Calculated properties

crystal  space group  case  theory  remark  result
zinc-blende SiGe  F-43m  vacancy of Si, an ordered alloy, net spin 1 μB at charge +1 and 0 μB at charge 0  HSE06  the spin is unsure; a lower electronic state was found; such barriers missed their lab check, and real ones can be far lower  classical capture barrier from the configuration-coordinate curves (hole capture at charge 0) 0.02 eV
CH3CH2CH2C_ads on rhodium (111)  -  -  rev-vdW-DF2  -  shortest bond from adsorbate C to surface Rh 1.98 Å; longest C-C bond length within the adsorbate 1.54 Å